[r2SCAN meta-GGA] BaCaCoN2 in C2/m, (100) surface, ending in N over Ba (remark: The ionisation energy lies outside the usual range, so it may be wrong): moment within spheres of topmost atoms (Co) = 1.58 μB
[r2SCAN meta-GGA] RuIr3O8(001) slab in No. 71, terminated by 2 O over RuIr3O4: moment within spheres of topmost atoms (Ru) = 0.48 μB
[r2SCAN+U] double perovskite Ba2MnWO6(110) slab, terminated by 2 O over Ba2MnWO2: moment within spheres of topmost atoms (Mn) = 3.95 μB
[r2SCAN meta-GGA] Ruddlesden–Popper La4Co3O10(100) slab in No. 14, terminated by O over La: moment within spheres of topmost atoms (Co) = 2.10 μB
[r2SCAN+U] Ni(BF4)F in C2/c, (110) surface, ending in F over B, F and F: moment within spheres of topmost atoms (Ni) = 1.73 μB
[r2SCAN+U] CsCoCl3·2H2O(001) slab in No. 54, terminated by 2 H over 2 Cl: moment within spheres of topmost atoms (Co) = 2.61 μB
[r2SCAN meta-GGA] TiTe(10-12) slab in No. 194, terminated by Te over 2 Ti: moment within spheres of topmost atoms (Ti) = 1.27 μB
[r2SCAN meta-GGA] MnCu4Sn(100) slab in No. 216, terminated by half a layer of Mn over 2 Cu: moment within spheres of topmost atoms (Mn) = 4.14 μB
[r2SCAN meta-GGA] MnPt in P4/mmm, (100) surface, ending in half a plane of Mn over Pt: moment within spheres of topmost atoms (Mn) = 4.19 μB
[r2SCAN meta-GGA] La3FeAlS7 in P63, (11-20) surface, ending in La over La: moment within spheres of topmost atoms (Fe) = 3.27 μB
[r2SCAN meta-GGA] SmCrS3(100) slab in No. 62, terminated by S over Sm (remark: 4f moments left out): moment within spheres of topmost atoms (Cr) = 2.76 μB
[r2SCAN meta-GGA] Ca2Ru3O8(110) slab in No. 12, terminated by O over O and Ca: moment within spheres of topmost atoms (Ru) = 1.04 μB
[r2SCAN+U] BaPr2NiO5(100) slab in No. 71, terminated by BaPr2NiO5 over BaPr2NiO5 (remark: 4f moments left out): moment within spheres of topmost atoms (Ni) = 1.61 μB
[r2SCAN meta-GGA] PuPt(001) slab in No. 63, terminated by PuPt over PuPt: moment within spheres of topmost atoms (Pu) = 5.03 μB
[r2SCAN+U] ilmenite NiTiO3(0001) slab, terminated by Ni over 3 O: moment within spheres of topmost atoms (Ni) = 1.59 μB
[r2SCAN meta-GGA] CuWO4(001) slab in No. 2, terminated by O over Cu: moment within spheres of topmost atoms (Cu) = 0.60 μB
[r2SCAN meta-GGA] MnCu4In in P63mc, (10-10) surface, ending in MnCuIn over 2 Cu: moment within spheres of topmost atoms (Mn) = 4.25 μB
[r2SCAN+rVV10] RbCeSe2 in R-3m, (10-14) surface, ending in Se over RbCe: moment within spheres of topmost atoms (Ce) = 1.02 μB
[r2SCAN meta-GGA] Fe5Pt(110) slab in No. 65, terminated by half a layer of Fe over Fe and Fe: moment within spheres of topmost atoms (Fe) = 3.08 μB, moment within spheres of topmost atoms (Pt) = 0.50 μB
[r2SCAN meta-GGA] Mn3Pd7(100) slab in No. 12, terminated by Pd over Mn: moment within spheres of topmost atoms (Mn) = 4.28 μB
[r2SCAN+U] VO2(110) slab in No. 87, terminated by O over V: moment within spheres of topmost atoms (V) = 0.78 μB
[r2SCAN meta-GGA] CeGa2(10-11) slab in No. 191, terminated by Ga over Ce: moment within spheres of topmost atoms (Ce) = 1.00 μB
[r2SCAN meta-GGA] Cu2O(SO4) in No. 12, (11-1) facet, terminated by half a layer of Cu over O, O, S and CuO2: moment within spheres of topmost atoms (Cu) = 0.55 μB
[r2SCAN meta-GGA] Y3Co2Ge4 in C2/m, (100) surface, ending in half a plane of Y over Ge: moment within spheres of topmost atoms (Co) = 1.02 μB